Calculated properties

Task: estimate the DD-RSH-CAM result for rhombohedral Zn3MgS3Se (No. 160).
Answer: calculated minimum direct band gap 3.870 eV